First-principles data

r2SCAN meta-GGA gives the (1 1 0) face of WRhPt (I4mm) (5.8 Å thin film) an electron work function of 5.03 eV. HSE06 hybrid DFT predicts that the (10-10) face of Sc3RuAl3Sn2 (P-62m) (18.0 Å thin film) has a calculated band-gap energy of 0.00 eV. HSE06 hybrid DFT gives the (0 1 0) face of MgPb3S3Se (Cm) (6.1 Å thin film) an ionisation energy of 5.00 eV. r2SCAN meta-GGA gives Cd_{Ge} in A15 Cr3Ge (substituted fraction x = 1/8) a mean density of states in a window of roughly ±0.4 eV centred on E_F of 0.725 states/eV per atom. GGA-PBEsol gives Co_{Ga} (q = 0) in TaRuCoGa (F-43m) (32-site supercell, all Δμ = 0 relative to the elemental phases) (remark: doubtful) a defect formation enthalpy ΔH_f of 1.30 eV. GGA-PBEsol predicts that the (11-20) surface of IrRh2CoAl4 (R-3m) (6.2 Å film) has a calculated band-gap energy of 0.00 eV. MACE-MPA-0 (machine-learned potential) predicts that Ta_{Cr} in L12 CrPt3 (Pm-3m) (substituted fraction x = 1/8) has a ΔE_sub of -1.83 eV. r2SCAN meta-GGA gives a neutral Mo-on-W antisite in VWMoRu (F-43m) (32-atom cell) a mean density of states in a window of roughly ±0.4 eV centred on E_F of 0.937 states/eV per atom. GW (G0W0@r²SCAN) predicts that Pb2O3 (R-3) has a calculated largest gap near E_F of 1.895 eV and a calculated occupied-unoccupied gap of 1.895 eV. GGA-PBEsol predicts that N_{O} (site 2 of 2) in LiRuO3 (C2/m) (5.56% N substitution) (remark: doubtful: the result may have an error that comes from the set-up or the analysis) has a ⟨d_NN⟩ (dopant site, 4-fold coordination) of 2.070 Å. r²SCAN+D4 gives Mg_{Zn} (q = 0) in Mg6ZnAl (P3m1) (calculated in a cell of 72 atoms) a mean density of states in a window of roughly ±0.4 eV centred on E_F of 0.369 states/eV per atom. r²SCAN+SOC gives In_{Cd} in CuCd2GaTe4 (I-42m) (substituted fraction x = 1/8) (remark: doubtful: it includes the strain energy of another functional's geometry) a ΔE_sub of 0.93 eV. GGA-PBEsol predicts that BaSrRu2O6 (I-42m) has a mean density of states in a window of roughly ±0.4 eV centred on E_F of 0.584 states/eV per atom, a spin polarisation of the electronic states near the Fermi level of -9.07 % and a maximum atom-resolved spin moment of 0.934 μ_B. GGA-PBEsol predicts that Se substituting for Te (next to 3 Ge and 3 Sc) in a sheet of ScGeTe3 (1 in 12) has an electron work function of 5.34 eV. HLE16 gives the (0 1 0) face of TlHfS2F (P21/m) (7.3 Å thin film) an ionisation energy of 7.16 eV. GGA-PBEsol gives the (0 1 0) face of MnFeGe (Pmmn) (5.7 Å thin film) a mean density of states in a window of roughly ±0.2 eV centred on E_F of 0.797 states/eV per atom, a spin polarisation of the electronic states near the Fermi level of -43.26 % and a maximum atom-resolved spin moment of 3.106 μ_B. HSE06 hybrid DFT gives Tl_{In} in Ag2InBSe4 (I-4) (substituted fraction x = 1/4) a ΔE_sub of 1.07 eV. HSEsol predicts that the (0 1 0) face of double perovskite In2MnNiO6 (5.3 Å thin film) has a calculated band-gap energy of 2.45 eV. r2SCAN meta-GGA predicts that the (0 0 1) face of Ti5C4O (Immm) (22.8 Å thin film) has an electron work function of 3.48 eV. DFT-LDA gives Ga_{Al} (q = 0) in ScTiCu4GaAl (P4/mmm) (calculated in a cell of 32 atoms) a mean density of states in a window of roughly ±0.4 eV centred on E_F of 0.320 states/eV per atom. HISS predicts that a 2D sheet of H2P2ZrO6 has a calculated largest gap near E_F of 7.109 eV and a calculated occupied-unoccupied gap of 7.109 eV. MS0 predicts that Zr3C2S (P63/mmc) has a mean density of states in a window of roughly ±0.4 eV centred on E_F of 0.203 states/eV per atom. r2SCAN meta-GGA gives a neutral Pd-on-Se antisite (3-fold site) in Pd5Se8 (I-4m2) (26-atom cell) an average outward movement of the atoms coordinating the defect site of -0.055 Å and a largest atomic shift in the host crystal of 0.177 Å. HSE06 hybrid DFT predicts that BaAgCuAs2 (P4/nmm) has a calculated band-gap energy of 0.00 eV.